Calculated properties

Calculations on trigonal K3Ti2TaO8 [P-3m1, #164] with r2SCAN + spin-orbit coupling yield a valence spin splitting of 0.00 meV, a valence spin splitting coefficient α of 0.00 eV Å, a conduction spin splitting of 0.00 meV and a conduction spin splitting coefficient α of 0.00 eV Å.

With r2SCAN + spin-orbit coupling, we obtain for triclinic BaBiVO5 [P-1, #2] a valence spin splitting of 0.00 meV, a valence spin splitting coefficient α of 0.00 eV Å, a conduction spin splitting of 0.00 meV and a conduction spin splitting coefficient α of 0.00 eV Å.

With r2SCAN + spin-orbit coupling, we obtain for monoclinic ZrTiO4 [C2/m, #12] a valence spin splitting of 0.00 meV, a valence spin splitting coefficient α of 0.00 eV Å, a conduction spin splitting of 0.00 meV and a conduction spin splitting coefficient α of 0.00 eV Å.

Calculations on Na7NbP4 [Pmn21] with r2SCAN + spin-orbit coupling yield a valence spin splitting of 0.00 meV and a conduction spin splitting of 0.00 meV.